[r²SCAN] F at the (11-22)[1-100] symmetric tilt grain boundary in hcp Ru, substituting for Ru 0.8 Å from the boundary plane, one solute atom per 0.95 nm² (remark: this method missed its lab check): solute segregation energy, referenced to a substitutional site in bulk Ru (negative values favour segregation) = -0.98 eV